## SiO2(101) (α-cristobalite, 4.9 single silanols/nm²), band of the umbrella of CH3 bonded to Si (3 modes per cell) at the reacting site before the step O-SiMe3* + InMe3 → O-InMe2* + SiMe4 (earlier: SiMe3(NMe2) binds at O-H and loses NMe2 as HNMe2), computational cell 1.6 nm² in area
PBEsol results
remark: not checked against measurements
infrared intensity (per cell, field normal to the surface): 19 km/mol